Crystal; Space group; Theory; Result
PtRhMg4Si2; P-6m2; r2SCAN meta-GGA; "perceptual lightness L* 75; redness (a*) -1; color parameter b* 2; C* value in CIELAB color space 2"
Ga3Ni4Sr2Si; P-4m2; r2SCAN meta-GGA; "shear modulus μ 29.1 GPa; elastic modulus (E) 78.4 GPa; Poisson's ratio 0.35; volumetric mass density 6.22 g cm⁻³; bulk modulus (K) 85.3 GPa; elastic anisotropy index Aᵁ 1.7"
MgNiPt2; I4/mmm; r2SCAN meta-GGA; "R(450 nm) 59 %; R(550 nm) 58 %; R(633 nm) 61 %; R(650 nm) 61 %"
PdY3O6; R-3; r2SCAN shifted to the HSE06 gap; "refractive index perpendicular to the c axis at 589 nm 2.23; refractive index along the c axis at 589 nm 2.20"